Calculated properties

Task: estimate the DFT-LDA result for 2H-SiC (started as wurtzite) (remark: doubtful: it includes the strain energy of another functional's geometry).
Answer: ΔE relative to the ZB phase 2.36 meV/atom

Task: estimate the PET-OMAD-S (machine-learned potential) result for rock-salt HgS [Fm-3m].
Answer: ΔE relative to the ZB phase 113.2 meV/atom

Task: estimate the WC result for wurtzite BP (remark: doubtful: it includes the strain energy of another functional's geometry).
Answer: ΔE relative to the ZB phase 10.23 meV/atom

Task: estimate the DFT (PBEsol) result for rock-salt ZnS [Fm-3m].
Answer: ΔE relative to the ZB phase 271.4 meV/atom